rutile (titanium dioxide), (100)-oriented surface, 6.9 Å thick film / DFT-HSE06 / computed smallest direct gap: 3.735 eV; vs experimental value: bulk TiO2 (rutile, P42/mnm): smallest direct gap 3.2 eV
CdZn5S3Te3 (P3m1, No. 156), Bi_Te (next to 1 Cd and 3 Zn), substituted fraction x = 1/9 / DFT (LDA) / substitution energy: 1.55 eV
molybdenite (molybdenum disulfide) (P6_3/mmc, No. 194), Ta_Mo, substituted fraction x = 1/8 / PET-OMat-S+D3(BJ) (machine-learned potential) / substitution energy: -0.52 eV
Al3GaP4 (P-43m, No. 215), V_Al^0, 32-atom supercell, referenced to the pure elements / MACE-MPA-0 (machine-learned potential) / formation energy: 3.34 eV
rhombohedral bismuth triiodide (R-3, No. 148), isolated sheet, 1-layer / r²SCAN+D3(BJ) / electron effective mass: 0.44 electron masses
Ge5SiN8 (I-4), neutral H interstitial, 28-atom cell, from the pure elements / PET-OMat-S (machine-learned potential) / formation energy: 0.36 eV
AuCdSb (F-43m, No. 216) / DFT (LDA) / formation energy: -0.03 eV per atom
AgAu2 (Immm, No. 71) / DFT-PBE / computed band gap: 0.00 eV
In4P3As (Amm2), neutral In vacancy (next to 1 As and 3 P), 32-atom cell, from the pure elements / r²SCAN+rVV10 (remark: doubtful: it includes the strain energy of another functional's geometry) / formation energy: 4.49 eV
ε-InSe (P-6m2), sheet, 3 layers / PBE+D3(BJ) / mean distance to the nearest neighbour: 2.661 Å / height between the outermost atoms: 21.99 Å / mean spacing of the layers: 8.306 Å
bismuth oxysulfide (I4/mmm, No. 139), N_O, substituted fraction x = 1/10 / DFT-PBEsol / substitution energy: 4.06 eV
indium, (110)-oriented film, roughly 13 Å in thickness, outermost In sites occupied by W / DFT (LDA) / computed band gap: 0.00 eV
1T-Sc2CCl2, isolated sheet, 1-layer / rVV10 / cleavage energy: 0.31 J/m²
4H-tin disulfide, isolated sheet, 1-layer / DFT (LDA) / ionization energy: 6.92 eV; vs experimental value: SnS2 (P-3m1): ionisation energy 6.44 eV (single crystal, 300 K, slight surface contamination, possible band bending, XPS)
SnSSe (P2_1/m, No. 11), isolated sheet, 2 layers thick / DFT (LDA) / computed smallest direct gap: 0.941 eV
LuTaO4 (P2/c), (001) surface, 10.5 Å film / DFT-PBE / mean distance to the nearest neighbour: 1.952 Å / distance between the film's outermost nuclei: 9.650 Å / shortest distance between two atoms: 1.838 Å
3C-silicon carbide (F-43m, No. 216), In_Si, substituted fraction x = 1/16 / DFT-PBE (remark: doubtful) / net spin moment of the cell: 0.341 μB / largest spin moment on one atom: 0.028 μB
beta-germanium nitride (0001) (P6_3/m, No. 176), 4.7 Å thick film / HSE06@PBE / computed band gap: 1.35 eV
scotlandite (lead sulfite), (010)-oriented surface, 8.1 Å thick film / PBE+rVV10L / ionization energy: 5.99 eV
Sn3SiGe2C2 (Cmm2, No. 35) / DFT-r2SCAN / density of states within about 0.4 eV of the Fermi level: 0.239 states/eV per atom / highest zone-centre vibration of the computed cell: 682.4 cm⁻¹
HfO2, (100) film, about 10 Å thick / HSE06@PBE / computed band gap: 5.92 eV
Ta2Se3S (P3m1), neutral S-on-Se antisite (site 3 of 3), 24-atom cell / DFT (LDA) / density of states within about 0.4 eV of the Fermi level: 0.490 states/eV per atom
Co2Ni2As3P (Pmm2, No. 25) / DFT-PBE (remark: doubtful: the cell and its end members may not have kept one structure) / energy of mixing from CoNiAs2 and CoNiP2 in the Pmma structure: 9.898 meV/atom
GaAlO3 (R3c, No. 161) / DFT-PBE (remark: doubtful: it includes the strain energy of another functional's geometry) / formation energy: -2.37 eV per atom